rev-vdW-DF2 gives solid Ga(C17H32N3)(Me)2 (C17H32N3 has SMILES CCN(CC)C(=NC1CCCCC1)[N-]C1CCCCC1) (molecular crystal, SG C2/c, 2 f.u./primitive cell, hypothetical packing modeled on the Al analog) a ρ_calc of 1.227 g/cc and a lattice repeat distance along the unique axis of 10.417 angstrom.

r2SCAN+rVV10 predicts that P42/nmc-phase Hf₀.₅Zr₀.₅O₂ whose cation sites are 6.25% Er and whose O sites are 1.56% vacant, the vacancies compensating the dopant (epitaxially strained to the (111) plane of the polar phase at 0% biaxial strain, in its own lowest-energy orientation, single Hf₁₅Zr₁₅Er₂O₆₃ SQS) has a mass density ρ of 8.360 g/cc and an effective polar phonon wavenumber of 205 cm^-1.

r2SCAN+rVV10 gives the P21/c monoclinic phase of ZrO₂ with Gd dopants at 6.25% of cation sites and charge-neutralizing O vacancies at 1.56% of sites (epitaxially strained to the (001) plane of the polar phase at -1% biaxial strain, in its own lowest-energy orientation, single Zr₃₀Gd₂O₆₃ SQS) a mass density ρ of 6.029 g/cc and an effective polar phonon wavenumber of 355 cm^-1.

r2SCAN+rVV10 predicts that wurtzite-type AlN with magnesium substituted on 16.7% and zirconium on 16.7% of the cation sites ((0001) film, ε_xx = ε_yy = +3%, single SQS cell (Al₃₂Mg₈Zr₈N₄₈)) has a mass density ρ of 3.626 g/cc, an effective polar phonon wavenumber perpendicular to c of 570 cm^-1 and an effective polar phonon frequency parallel to c of 436 cm^-1.

r2SCAN+rVV10 gives monoclinic (P21/c) HfO2 with Ca on 3.12% of the cation sites and compensating vacancies on 1.56% of the O sites (clamped to the polar phase's (111) plane at +1% biaxial strain, in its own lowest orientation, one quasi-random Hf31CaO63 cell) a mass density ρ of 10.382 g/cc and an effective polar phonon wavenumber of 340 cm^-1.

r2SCAN+rVV10 predicts that P42/nmc-phase ZrO₂ whose cation sites are 12.5% La and whose O sites are 3.12% vacant, the vacancies compensating the dopant (epitaxially strained to the (001) plane of the polar phase at 0% biaxial strain, in its own lowest-energy orientation, single Zr₂₈La₄O₆₂ SQS) (remark: the tetragonal cell is distorted, and is tetragonal only on average) has a mass density ρ of 6.101 g/cc and an effective polar phonon wavenumber of 135 cm^-1.

r2SCAN+rVV10 gives beryllium-doped Hf₀.₅Zr₀.₅O₂ in the polar Pca2_1 phase, Be on 3.12% of cation sites with compensating V_O on 1.56% of O sites (fully relaxed, single Zr₁₆Hf₁₅BeO₆₃ SQS) a mass density ρ of 7.970 g/cc and an effective polar phonon wavenumber of 309 cm^-1.

GGA-PBEsol gives randomly placed C vacancies in WC (space group P-6m2) (5.9 per 100 lattice sites, or 12% of the C sites) a ρ_calc of 15.8 g/cc and a (V − V_perfect)/V_perfect at equal number of lattice sites (uncertainty ≥ 0.5 pp) of -0.9 %.

r2SCAN+rVV10 predicts that wurtzite-type AlN with magnesium substituted on 16.7% and titanium on 16.7% of the cation sites ((0001) film, ε_xx = ε_yy = +2%, single SQS cell (Al₃₂Mg₈Ti₈N₄₈)) has a mass density ρ of 3.263 g/cc, an effective polar phonon wavenumber perpendicular to c of 603 cm^-1 and an effective polar phonon frequency parallel to c of 512 cm^-1.

RPBE on rescaled r2SCAN cells gives amorphous Ta₇₅Si₂₅ (NM calculation) (remark: not checked against measurements; a learned potential made the glass) a material density of 13.50 g/cc.

rev-vdW-DF2 predicts that solid Sn(C7H15N2O)2 (C7H15N2O has SMILES CN(C)C([O-])=NC(C)(C)C) (molecular solid crystallizing in P1̄, primitive cell containing 2 formula units) has a ρ_calc of 1.503 g/cc and a lowest zone-centre optical phonon wavenumber of 35 cm^-1.

rev-vdW-DF2 predicts that solid W(C7H7O2)(allyl)(CO)2 (C7H7O2 has SMILES COC([O-])=C1C=CC=C1) (molecular crystal, space group C2/c, 4 formula units per primitive cell, hypothetical packing copied from the Mo analogue) has a ρ_calc of 2.280 g/cc and a lattice repeat distance along the unique axis of 12.088 angstrom.